Calculated properties

| compound | case | theory | remark | lower limit of log10 of the uptake rate on oxidised Cu over that on SiOCH (150 °C) | upper limit of log10 of the uptake rate on oxidised Cu over that on SiOCH (150 °C) |
|---|---|---|---|---|---|
| (100)-oriented Cu2O carrying 5.6 OH/nm² in bridge sites (simulating copper's native oxide) relative to methyl-capped amorphous SiO2 carrying 2.8 Si-CH3 and 1.4 residual OH per nm² (simulating SiOCH) | initial uptake of bis(ethylcyclopentadienyl)ruthenium after the inhibitor acetylacetone (enol) (100 Pa; a full layer wherever it stays), under 10 Pa of precursor | transition-state theory on rev-vdW-DF2//r2SCAN+rVV10 (no better than guessing on published processes) | this method missed its lab check on sticking probabilities; first steps on ideal surfaces, not a film's selectivity; one patch of a glass that a learned potential made; the limits are for a further step that takes 1 s or no time; the slab may have a lower form; this approach missed its lab check on selectivity; uptake on SiOCH may be too high; uptake on oxidised Cu may be too low | -19.7 | -10.6 |